Calculated properties

With ωB97M-V//r²SCAN+rVV10, we obtain for the reaction (O)2Hf(C5H5)(NMe2)* + H2O → (O)2Hf(C5H5)(OH)* + HNMe2 (co-reactant's ligand exchange; following O-H* + HfCp(NMe2)3 → O-Hf(C5H5)(NMe2)2* + HNMe2 and then O-H* + O-Hf(C5H5)(NMe2)2* → (O)2Hf(C5H5)(NMe2)* + HNMe2; the grafted Hf is bonded to three O of the surface) on hydroxylated HfO2 (monoclinic) (-111), 2.3 terminal + 2.3 bridging OH/nm^2 (1.31 nm² cell) (remark: r2SCAN+rVV10 missed its lab check on barriers; the barrier may be largely the molecule's release from another site) an activation energy from the adsorbed state of 0.91 eV, an apparent activation energy (TS relative to the separated reactants) of -0.38 eV, a reverse activation energy from the adsorbed products of 1.43 eV and an overall reaction barrier, maximum energy rise from any state to a subsequent state, including product desorption of 1.35 eV.